Simulation summary

SevenNet-0 (machine-learned potential) gives a neutral Zr-site vacancy (site 2 of 2) in Zr<sub>6</sub>C<sub>3</sub>O<sub>2</sub> (C2/m, no. 12) (33-atom cell, from the pure elements) an energy of formation of 3.59 eV.

HSE06 gives a neutral Ge-site vacancy in Ca<sub>3</sub>AuSn<sub>3</sub>Ge<sub>2</sub> (P31m, no. 157) (27-atom cell, from the pure elements) (remark: doubtful: it includes the strain energy of another functional's geometry) an energy of formation of 0.46 eV.

PBEsol gives a neutral Zn-site vacancy (next to 2 Co) in ZrCoZn<sub>4</sub> (Pmma, no. 51) (24-atom cell, from the pure elements) an energy of formation of 1.26 eV.

r²SCAN gives neutral Zr on the Ti site (site 2 of 3) in Zr<sub>2</sub>Ti<sub>3</sub>NbN<sub>6</sub> (Pm, no. 6) (24-atom cell, from the pure elements) an energy of formation of 0.14 eV.

PBEsol predicts that a neutral Hf-site vacancy in Hf<sub>4</sub>Mn (I4/m, no. 87) (25-atom cell, Hf-rich) has an energy of formation of 2.51 eV.

HSE06 gives neutral Sc on the La site in LaScGa<sub>2</sub> (Fm-3m, no. 225) (32-atom cell, from the pure elements) (remark: doubtful: it includes the strain energy of another functional's geometry) an energy of formation of 0.25 eV.

r²SCAN predicts that a neutral Se vacancy in CsRbTeSe (P3m1) (36-atom cell, from the pure elements) (remark: doubtful: it includes the strain energy of another functional's geometry) has an energy of formation of 0.76 eV.

BEEF-vdW gives a neutral Al-site vacancy (site 3 of 4) in In<sub>4</sub>Al<sub>4</sub>PAs<sub>7</sub> (R3m, no. 160) (48-atom cell, from the pure elements) (remark: doubtful: it includes the strain energy of another functional's geometry) an energy of formation of 2.53 eV.

r²SCAN gives a neutral Al-on-As antisite in InAl4AsSb4 (R3m) (70-atom cell, from the pure elements) (remark: doubtful) an energy of formation of 2.72 eV.

HSE06 gives a neutral He interstitial in RbAgInCl6 (C2) (27-atom cell, from the pure elements) (remark: doubtful: it includes the strain energy of another functional's geometry) an energy of formation of 0.08 eV.

r²SCAN predicts that a neutral Al interstitial in La<sub>2</sub>Rh<sub>4</sub>AlGe<sub>3</sub> (P-4m2, no. 115) (30-atom cell, from the pure elements) has an energy of formation of 1.70 eV.

r2SCAN+rVV10 gives neutral Ga on the Sb site (site 3 of 3) in Ga<sub>6</sub>AlAs<sub>4</sub>Sb<sub>3</sub> (P1, no. 1) (28-atom cell, from the pure elements) (remark: doubtful) an energy of formation of 1.38 eV.

PET-OMat-S (machine-learned potential) predicts that a neutral S vacancy (3-fold site) in a sheet of Sb2S3 (30-atom cell, Sb-rich) has an energy of formation of 0.96 eV.

SOGGA predicts that a neutral Te-site vacancy (site 4 of 4) in In<sub>5</sub>GaTe<sub>4</sub>Se<sub>2</sub> (P3m1, no. 156) (36-atom cell, from the pure elements) (remark: doubtful: it includes the strain energy of another functional's geometry) has an energy of formation of 1.50 eV.

BEEF-vdW gives a neutral N interstitial in Ga<sub>7</sub>AlN<sub>5</sub>P<sub>3</sub> (Pm, no. 6) (32-atom cell, from the pure elements) (remark: doubtful: it includes the strain energy of another functional's geometry) an energy of formation of 2.87 eV.

SevenNet-0+D3(BJ) (machine-learned potential) predicts that neutral S on the Sn site (site 1 of 2) in Sn<sub>2</sub>WMoS<sub>8</sub> (P3m1, no. 156) (36-atom cell, from the pure elements) has an energy of formation of 1.44 eV.